Computed values

BaPdAgZn, (11-20) film, about 9 Å thick, with Mg for the outermost Ag
functional: PBEsol
avg. NN distance rNN: 2.710 angstrom
geometric thickness (center to center of the outermost atoms): 7.163 angstrom
first-neighbor distance from a substitutional site to the film's host atoms: 2.688 angstrom

(001) TaNb2W8 surface (space group C2/m), 20.6 Å thick film
functional: r2SCAN
avg. NN distance rNN: 2.716 angstrom
distance between the top and bottom atomic planes of the slab: 19.63 angstrom
minimum atomic pair distance r_min: 2.566 angstrom

Ca2Ge3O8 (space group C2/m), (110) surface, 15.4 Å film
functional: HSE06
avg. NN distance rNN: 1.887 angstrom
distance between the top and bottom atomic planes of the slab: 15.12 angstrom
minimum atomic pair distance r_min: 1.693 angstrom

(001) MoPd12 surface (space group Im-3), 11.0 Å thick film
functional: r2SCAN
avg. NN distance rNN: 2.623 angstrom
distance between the top and bottom atomic planes of the slab: 9.893 angstrom
minimum atomic pair distance r_min: 2.551 angstrom

(100) LaCoN3 surface (space group P-1), 8.1 Å thick film
functional: HSE06
avg. NN distance rNN: 1.643 angstrom
distance between the top and bottom atomic planes of the slab: 7.097 angstrom
minimum atomic pair distance r_min: 1.147 angstrom

ScTa2Ru (space group Immm), (010) surface, 6.7 Å film
functional: r2SCAN
avg. NN distance rNN: 2.675 angstrom
distance between the top and bottom atomic planes of the slab: 4.517 angstrom
minimum atomic pair distance r_min: 2.613 angstrom

Ti3In3Al2, slab model of the (10-10) surface, film thickness ~13 Å, plane indexed on the ordered lattice, Ga replacing the outermost Al atoms
functional: PBEsol
avg. NN distance rNN: 2.740 angstrom
geometric thickness (center to center of the outermost atoms): 11.04 angstrom
first-neighbor distance from a substitutional site to the film's host atoms: 2.599 angstrom

(010) Ti2GaSi3 surface (space group Amm2), 5.3 Å thick film
functional: r2SCAN
avg. NN distance rNN: 2.535 angstrom
distance between the top and bottom atomic planes of the slab: 4.041 angstrom
minimum atomic pair distance r_min: 2.427 angstrom

(001) Ti4PdS8 surface (space group I-4m2), 9.9 Å thick film
functional: r2SCAN
avg. NN distance rNN: 2.353 angstrom
distance between the top and bottom atomic planes of the slab: 7.993 angstrom
minimum atomic pair distance r_min: 2.262 angstrom

(100) ordered Cd0.6Hg0.4Te surface (space group Imm2), 6.9 Å thick film
functional: HSE06
avg. NN distance rNN: 2.788 angstrom
distance between the top and bottom atomic planes of the slab: 5.024 angstrom
minimum atomic pair distance r_min: 2.768 angstrom

HfZr2S6 (space group P-3m1), (11-20) surface, 4.7 Å film
functional: r2SCAN
avg. NN distance rNN: 2.482 angstrom
distance between the top and bottom atomic planes of the slab: 2.742 angstrom
minimum atomic pair distance r_min: 2.469 angstrom

Sr2HfPbO6 (space group P21/c), (010) surface, 11.8 Å film
functional: HSE06
avg. NN distance rNN: 2.130 angstrom
distance between the top and bottom atomic planes of the slab: 10.89 angstrom
minimum atomic pair distance r_min: 1.926 angstrom

ordered AgBr0.5I0.5 (space group P63mc), two-dimensional (2D) nanosheet, 1 monolayer
functional: r²SCAN+D3(BJ)
avg. NN distance rNN: 2.777 angstrom
geometric thickness (center to center of the outermost atoms): 4.069 angstrom
cell length a: 4.379 angstrom

Zr2PtSi2Ge, slab model of the (100) surface, film thickness ~8 Å, plane indexed on the ordered lattice, Sn replacing the outermost Ge atoms
functional: PBEsol
avg. NN distance rNN: 2.562 angstrom
geometric thickness (center to center of the outermost atoms): 7.288 angstrom
first-neighbor distance from a substitutional site to the film's host atoms: 2.741 angstrom

LaPTe (space group Pnma), (010) surface, 10.1 Å film
functional: r2SCAN
avg. NN distance rNN: 2.770 angstrom
distance between the top and bottom atomic planes of the slab: 8.928 angstrom
minimum atomic pair distance r_min: 2.166 angstrom

(100) LaFeCN surface (space group P4/nmm), 7.2 Å thick film
functional: r2SCAN
avg. NN distance rNN: 1.821 angstrom
distance between the top and bottom atomic planes of the slab: 5.630 angstrom
minimum atomic pair distance r_min: 1.351 angstrom